Calculated properties

SCAN+rVV10 run on orthorhombic TaLuN2O (space group Pmc2_1, #26), neutral N vacancy defect (Vac_N) (site 2 of 3), 40-atom cell, μi = μi(pure element) (remark: doubtful: it includes the strain energy of another functional's geometry) finished: defect formation enthalpy ΔHf = 3.91 eV
DFT-HSE06 run on monoclinic IrRuCa2O6 (space group C2/m, #12) (remark: doubtful) finished: maximum local spin moment = 1.584 μ_B